First-principles data

ωB97M-V//r2SCAN+rVV10 with a CCSD(T) cluster correction predicts that the etch step (*O)Si(OH)3 + H2O(g) → *OH + Si(OH)4(g) (H2O breaking the last Si-O back bond; once the site has reacted with 1 H2O) on amorphous SiO₂ surface bearing 4.1 OH per square nanometre (at a site where one Si atom starts bonded to O at 1.61, O at 1.62, O at 1.63, O at 1.64 Å, 1.45 nm² cell) (remark: not checked against measurements; one patch of a glass that a learned potential made; one site of one small amorphous model; the surface is metastable, as it has a lower form) has an adsorption energy before reaction (negative if bound) of -0.69 eV, a reaction energy (from the separated reactants to the separated products) of 0.85 eV, a reaction energy (from the separated reactants to the adsorbed products, before desorption) of -0.36 eV and a desorption energy of the gaseous product of 1.21 eV.
LC-ωPBE-D3(BJ)/SMD//B3LYP-D4 gives the Si-H oxidation step for SiGe in aqueous PAA (peracetic acid) modeled with the Si(GeH₃)(SiH₃)(OH)-H cluster (3 further explicit waters, etchant at 1 mol/L, a second alternative to the lowest path found, one-step oxidation) (remark: this method missed its lab check) a Gibbs energy barrier at 25 °C (largest rise from the reactants or any minimum reached first) of 150.4 kJ/mol.
HISS gives substitutional Zn on the Ga site in alpha-GaN (net spin 1 μB at charge 0 and 0 μB at charge -1) (remark: such values missed their lab check) a vertical emission energy if radiative (electron capture at charge 0) of 2.46 eV and a vertical photoionization energy (hole release from charge 0) of 1.60 eV.
optB88-vdW//rev-vdW-DF2 predicts that CNH₂* → NH₂* + C* on Al/Co-terminated CoAl(110) (remark: not checked against measurements) has a reaction energy (each species adsorbed separately) of 0.36 eV.
r2SCAN+rVV10 predicts that initially bare Al(111), after adsorbing 7.3 I per nm² (0.83 nm² cell) (remark: a rebuilt layer, which a real surface needn't reach) has a mean Bader charge before the modification (lifted surface Al bonded to 4 I of the added atoms) of 0.01 e and a mean Bader charge after the modification (lifted surface Al bonded to 4 I of the added atoms) of 2.19 e.
CCSD(T)//PBE0-D3(BJ) predicts that the gas-phase reaction SiH2F2 → SiF2 + H2 (remark: the same calculation in ωB97M-V missed its lab check on main-group barriers) has an activation enthalpy at 298 K (one step) of 355.2 kJ/mol.
RPBE predicts that threefold-coordinated Ge atom bonded to two Ge and one O, close to the GeO₂/Ge(001) interface (0.9 Å into the Ge from interface 1, total charge 0, reaction: Ge-H + H′2 → Ge-H′ + HH′) (remark: one path at one site in one model; an end point may not be fully relaxed; more than one step, with one saddle converged; not checked against measurements) has a forward barrier of 2.29 eV.
PBEsol ΔSCF on r2SCAN geometries gives the Li interstitial in monoclinic HfO₂ (charge +1, atom: Li with 5 O at 1.81 to 2.17 Å and 3 Hf at 2.42 to 2.83 Å, part of the defect) (remark: such values missed their lab check, which had only other elements) a core-level Li 1s binding-energy shift (relative to Li on Hf's site at charge -3) of 1.07 eV.
r2SCAN+rVV10//rev-vdW-DF2 predicts that SiHN(CH₃)₂(ads) on NiSi₂(111) with Si termination (remark: the same calculation in rev-vdW-DF2 missed its lab check) has a formation energy (against CH4(g), NH3(g), SiH4(g) and H2(g)) of 0.81 eV.
HSE06 gives adsorbed F atom (F_ad) on free-standing monolayer 1T-SnS₂ (remark: the same atoms are lower as another defect; such sites, shapes and spins missed their lab check) a net spin moment (charge +1) of 0.0 μB, a distance from the F atom to its nearest neighbour, S (charge +1) of 1.59 Å, a height of the F atom above the sheet's outer atomic plane (charge +1) of 1.53 Å, a Bader charge of the F atom (charge +1) of -0.66 e, a net spin moment (charge 0) of 1 μB and a distance from the F atom to its nearest neighbour, Sn (charge 0) of 2.00 Å.
transition-state theory on rev-vdW-DF2//r2SCAN+rVV10 gives the reaction SiMe3(NMe2) → SiMe3* + NMe2* (SiMe3(NMe2) = (dimethylamino)trimethylsilane) on bare TiN(100) surface (1.16 nm² cell, gas at 10 Pa) (remark: this method missed its lab check on sticking probabilities; the product can fall back, so it assumes a further step that takes 1 s; with estimated vibrations) a log10 of the net rate per site in s⁻¹, ignoring competing reactions (150 °C) of -12.8, a log10 of the net rate per site in s⁻¹, ignoring competing reactions (250 °C) of -13.5, a log10 of the net rate per site in s⁻¹, ignoring competing reactions (350 °C) of -13.9 and a log10 of the net rate per site in s⁻¹, ignoring competing reactions (450 °C) of -14.2.
ωB97M-V//ωB97X-D3(BJ) predicts that elimination of a neutral I atom from the gas-phase SnI₃⁺ cation, with rearrangement of the resulting SnI₂⁺ (remark: not checked against measurements) has a dissociation energy at 0 K of 1.96 eV.